{"compound": "Zr2PtCo", "space_group": "P21/m", "method": "MACE-MPA-0 (machine-learned potential)", "remark": "without LO-TO splitting", "highest optical phonon frequency at Γ [cm⁻¹]": 194}
{"compound": "cubic Pb2ZrTaO6", "space_group": "Fm-3m, #225", "method": "DFT-PBEsol", "remark": "without LO-TO splitting", "highest optical phonon frequency at Γ [cm⁻¹]": 809}
{"compound": "cubic Pb2AlTaO6", "space_group": "Fm-3m, #225", "method": "SevenNet-0+D3(BJ) (machine-learned potential)", "remark": "without LO-TO splitting", "highest optical phonon frequency at Γ [cm⁻¹]": 837}
{"compound": "trigonal Ga8N3Sb5", "space_group": "P3m1, #156", "method": "PET-OMAD-S (machine-learned potential)", "remark": "without LO-TO splitting", "highest optical phonon frequency at Γ [cm⁻¹]": 621}
{"compound": "monoclinic Y4In2O", "space_group": "P2_1/m, #11", "method": "MACE-MPA-0 (machine-learned potential)", "remark": "without LO-TO splitting", "highest optical phonon frequency at Γ [cm⁻¹]": 368}
{"compound": "tetragonal UNi2P2", "space_group": "P4/nmm, #129", "method": "MACE-MPA-0 (machine-learned potential)", "remark": "without LO-TO splitting", "highest optical phonon frequency at Γ [cm⁻¹]": 352}
{"compound": "cubic AuPF6", "space_group": "F-43m, #216", "method": "SevenNet-0 (machine-learned potential)", "remark": "without LO-TO splitting", "highest optical phonon frequency at Γ [cm⁻¹]": 757}
{"compound": "ZnAl2HfN4", "space_group": "Pm", "method": "DFT-PBEsol", "remark": "without LO-TO splitting", "highest optical phonon frequency at Γ [cm⁻¹]": 760}
{"compound": "triclinic C12H10Cl2CdN2O4", "space_group": "P-1, #2", "method": "rVV10", "remark": "without LO-TO splitting", "highest optical phonon frequency at Γ [cm⁻¹]": 3124}
{"compound": "orthorhombic Ta3Mn2Ni", "space_group": "Cmmm, #65", "method": "MACE-MPA-0 (machine-learned potential)", "remark": "without LO-TO splitting", "highest optical phonon frequency at Γ [cm⁻¹]": 222}
{"compound": "rhombohedral ScCuF6", "space_group": "R-3m, #166", "method": "DFT-r2SCAN", "remark": "without LO-TO splitting", "highest optical phonon frequency at Γ [cm⁻¹]": 624}
{"compound": "triclinic C18H10F3NO6S4", "space_group": "P-1, #2", "system": "at p = 2 GPa", "method": "HSE06+D3(BJ)", "remark": "doubtful: the cell isn't fully relaxed; without LO-TO splitting", "highest optical phonon frequency at Γ [cm⁻¹]": 3260}